{"formula": "La4Rh", "sg": "I41/amd, No. 141", "xc": "HSE06", "electronic DOS in a window of about ±0.4 eV centered on the Fermi energy [states/eV per atom]": 0.937}
{"formula": "KScRu2O6", "sg": "Imm2", "case": "(100) surface, 8.4 Å film", "xc": "HSE06", "remark": "doubtful", "conduction band minimum below the vacuum level [eV]": 4.3}
{"formula": "Fe3CoPt4", "sg": "P4/mmm", "case": "(110) surface, 5.7 Å film", "xc": "HSE06", "remark": "doubtful: it includes the strain energy of another functional's geometry", "surface energy γ [J m-2]": 2.0}
{"formula": "Ir2CuO6", "sg": "P42/mnm, No. 136", "xc": "PBEsol+DMFT", "largest screened d-shell local moment in the paramagnetic phase [Bohr magnetons]": 0.349, "maximum short-time (τ = 0) d-shell moment [Bohr magnetons]": 0.919}
{"formula": "weissbergite (TlSbS2)", "case": "Te_S (site 4 of 4), 1 in every 16 substituted", "xc": "BLYP", "remark": "doubtful: it includes the strain energy of another functional's geometry", "substitution energy [eV]": 0.6}
{"formula": "Si6CGe5", "sg": "P1, No. 1", "case": "neutral v_Si (site 2 of 3), 36-atom host supercell, chemical potentials taken from the elemental phases", "xc": "r²SCAN+rVV10", "defect formation enthalpy ΔH_f [eV]": 2.8}
{"formula": "TaNb2Ge2", "sg": "P4/mbm, No. 127", "case": "In_Ge, 1 in every 12 substituted", "xc": "vdW-DF3-opt2", "remark": "doubtful: it includes the strain energy of another functional's geometry", "substitution energy [eV]": 1.7}
{"formula": "FrBe2BO3F2", "sg": "R32", "case": "neutral O vacancy, 36-atom cell, from the pure elements", "xc": "HSE06", "remark": "doubtful: it includes the strain energy of another functional's geometry", "defect formation enthalpy ΔH_f [eV]": 7.2}
{"formula": "Pt3Pd7", "sg": "P-1, No. 2", "xc": "r2SCAN", "lattice parameter along the a axis [Å]": 3.926, "cell length b [Å]": 5.522, "c-axis lattice parameter [Å]": 7.317}
{"formula": "Lu3Sb3TeO12", "sg": "P1, No. 1", "xc": "HSE06+D3", "average volume per atom [A^3/atom]": 14}
{"formula": "BiTeO4", "sg": "P1, No. 1", "case": "As_Bi (site 3 of 3), 1 in every 8 substituted", "xc": "r2SCAN", "substitution energy [eV]": 0.7}
{"formula": "ordered In0.5Ga1.5NSb", "sg": "R3m, No. 160", "case": "neutral v_Ga (next to 4 Sb), supercell size: 32 atoms", "xc": "r²SCAN+D3(BJ)-ATM+SOC", "electronic DOS in a window of about ±0.4 eV centered on the Fermi energy [states/eV per atom]": 0.179}
{"formula": "HfNbZn2", "sg": "P4/mmm, No. 123", "case": "neutral v_Zn, 32-atom host supercell, chemical potentials taken from the elemental phases", "xc": "MACE-MPA-0 (machine-learned potential)", "defect formation enthalpy ΔH_f [eV]": 2.1}
{"formula": "L12 FePd3", "case": "Bi_Fe, 1 in every 8 substituted", "xc": "r2SCAN", "lattice parameter along the a axis [Å]": 3.893, "⟨d_NN⟩ (dopant site, 12-fold coordination) [Å]": 2.838, "per-atom volume change ΔV/V_0 [%]": 2.503}
{"formula": "Y3AgZn2", "sg": "P4/mmm, No. 123", "xc": "HISS", "computed band gap [eV]": 0.0}
{"formula": "SrGe2O5", "sg": "P-1, No. 2", "case": "neutral v_Sr, supercell size: 48 atoms", "xc": "DD-r²SCANH", "remark": "doubtful: a hybrid seldom loses a moment, so this one has probably kept a false state from its start", "computed largest eigenvalue gap in the neighborhood of the Fermi level [eV]": 3.231, "computed E_gap (HOMO-LUMO) [eV]": 3.231, "total spin moment per cell [Bohr magnetons]": 0.000, "maximum site-projected spin moment [Bohr magnetons]": 0.823}
{"formula": "Ni9Ge2As", "sg": "P4/mmm, No. 123", "case": "neutral v_As, supercell size: 48 atoms", "xc": "BEEF-vdW", "electronic DOS in a window of about ±0.4 eV centered on the Fermi energy [states/eV per atom]": 0.825}
{"formula": "Fe2Co5Ni5", "sg": "C2/m", "case": "neutral Ni-on-Co antisite (next to 5 Co, 2 Fe and 5 Ni), 36-atom cell", "xc": "r2SCAN", "mean outward relaxation of the nearest neighbours around the defect [Å]": -0.006, "largest atomic shift in the host crystal [Å]": 0.039}
{"formula": "ordered Hf0.375Ti0.625Si", "sg": "Pm, No. 6", "case": "Ge_Si (site 4 of 8), 1 in every 16 substituted", "xc": "r2SCAN", "electronic DOS in a window of about ±0.4 eV centered on the Fermi energy [states/eV per atom]": 0.341}
{"formula": "V7Ir", "sg": "I4/mmm, No. 139", "case": "neutral Ir_V (site 1 of 3), supercell size: 32 atoms", "xc": "r2SCAN", "electronic DOS in a window of about ±0.4 eV centered on the Fermi energy [states/eV per atom]": 0.808}
{"formula": "SrLa2AlO", "sg": "P2/m, No. 10", "xc": "r2SCAN", "electronic DOS in a window of about ±0.4 eV centered on the Fermi energy [states/eV per atom]": 0.486}
{"formula": "ScAlCl6", "sg": "R3", "case": "sheet, 2 layers", "xc": "r²SCAN+D3(BJ)", "mean nearest-neighbour (NN) spacing [Å]": 2.347, "thickness d from the bottommost to the topmost atom [Å]": 8.590, "mean interlayer spacing ⟨d⟩ [Å]": 5.865}
{"formula": "A15 V3Ge", "case": "Mo_V, doped with 8.33% molybdenum", "xc": "r2SCAN", "electronic DOS in a window of about ±0.4 eV centered on the Fermi energy [states/eV per atom]": 1.098}
{"formula": "CoAl2S4", "sg": "I41/amd, No. 141", "case": "Ge_Al, 1 in every 8 substituted", "xc": "PBEsol", "remark": "not the ground state", "substitution energy [eV]": 1.9}